ωB97X-D3(BJ) predicts that gaseous Mo(CO)5⁻ (doublet, anion of: pentacarbonylmolybdenum) has a min. Mo-C distance (centre to ligand) of 1.933 angstrom, a longest Mo–C distance from the central atom to a ligand of 2.030 angstrom, a smallest angle between two Mo–C bonds at the same Mo atom of 89 ° and a largest carbon–molybdenum–carbon bond angle of 172 °.
ωB97X-D3(BJ) predicts that gaseous MoCpCl(CO)3 (name: tricarbonylchloro(cyclopentadienyl)molybdenum) has a min. Mo-C distance (centre to ligand) of 1.991 angstrom, a longest Mo–C distance from the central atom to a ligand of 2.377 angstrom, an internuclear separation R(Mo–Cl) of 2.476 angstrom, a smallest angle between two Mo–C bonds at the same Mo atom of 79 °, a largest carbon–molybdenum–carbon bond angle of 110 ° and a smallest C–Mo–Cl bond angle of 76 °.
ωB97X-D3(BJ) predicts that gaseous Mo(CO)5(N2) (name: pentacarbonyl(dinitrogen)molybdenum) has a min. Mo-C distance (centre to ligand) of 1.997 angstrom, a longest Mo–C distance from the central atom to a ligand of 2.058 angstrom, a centre-to-ligand Mo–N distance of 2.172 angstrom, a smallest angle between two Mo–C bonds at the same Mo atom of 89 °, a largest carbon–molybdenum–carbon bond angle of 178 ° and a smallest C–Mo–N bond angle of 91 °.
ωB97X-D3(BJ) gives gaseous Mo(iPrCp)2⁺ (quartet, cation of: bis(isopropylcyclopentadienyl)molybdenum) a min. Mo-C distance (centre to ligand) of 2.314 angstrom, a longest Mo–C distance from the central atom to a ligand of 2.329 angstrom and an iPrCp-Mo-iPrCp angle of 178 degrees.
ωB97X-D3(BJ) gives gaseous MoCp2(OMe)2⁻ (quartet, rearranged, anion of: bis(cyclopentadienyl)dimethoxomolybdenum) (remark: a ground state's spin is unsure) a d_min(Mo–C) of 2.338 angstrom and a d_min(Mo–O) of 2.009 angstrom.
ωB97X-D3(BJ) gives gaseous Mo(MeCp)(NO)⁻ (quartet, anion of: (methylcyclopentadienyl)(nitrosyl)molybdenum) a min. Mo-C distance (centre to ligand) of 2.433 angstrom, a longest Mo–C distance from the central atom to a ligand of 2.476 angstrom, an internuclear separation R(Mo–N) of 1.749 angstrom and a MeCp-Mo-N angle of 148 degrees.
PBE0-D3(BJ) predicts that gaseous MoCpMe(CO)3 has a minimum Mo-C distance from the central atom to a ligand of 1.971 angstrom, a longest Mo–C distance from central atom to ligand of 2.376 angstrom, a central Mo atomic charge from intrinsic atomic orbitals of 0.58 e and a QTAIM charge on the central Mo of 1.39 e.
ωB97X-D3(BJ) predicts that gaseous MoCp2 (name: bis(cyclopentadienyl)molybdenum) has a min. Mo-C distance (centre to ligand) of 2.252 angstrom, a longest Mo–C distance from the central atom to a ligand of 2.335 angstrom and an angle at Mo between the Cp ring centers of 180 °.
PBE0-D3(BJ) predicts that gaseous Mo(CH2CHCH2)4 has a minimum Mo–C distance between the central atom and the ligands of 2.292 angstrom, a longest Mo–C distance, centre to ligand of 2.356 angstrom, a net atomic charge of the central Mo (IAO analysis) of 0.91 e and a Bader charge of the central Mo atom of 1.39 e.
ωB97X-D3(BJ) predicts that gaseous Mo(EtCp)(CO)(NO)⁻ (doublet, anion of: carbonyl(ethylcyclopentadienyl)(nitrosyl)molybdenum) has a min. Mo-C distance (centre to ligand) of 1.930 angstrom, a longest Mo–C distance from the central atom to a ligand of 2.412 angstrom, an internuclear separation R(Mo–N) of 1.779 angstrom, a C-Mo-EtCp angle of 122 degrees, a bond angle ∠(C–Mo–N) of 91 ° and a EtCp-Mo-N angle of 145 degrees.
ωB97X-D3(BJ) gives gaseous Mo(CO)4(PF3) (name: tetracarbonyl(trifluorophosphine)molybdenum) a min. Mo-C distance (centre to ligand) of 1.935 angstrom, a longest Mo–C distance from the central atom to a ligand of 2.060 angstrom, an internuclear separation R(Mo–P) of 2.333 angstrom, a smallest angle between two Mo–C bonds at the same Mo atom of 88 °, a largest carbon–molybdenum–carbon bond angle of 178 ° and a smallest C–Mo–P bond angle of 86 °.
PBE0-D3(BJ) gives gaseous Mo(CH2CHCH2)Cp(CO)2 a minimum Mo–C distance between the central atom and the ligands of 1.937 angstrom, a longest Mo–C distance, centre to ligand of 2.394 angstrom, a net atomic charge of the central Mo (IAO analysis) of 0.64 e and a Bader charge of the central Mo atom of 1.33 e.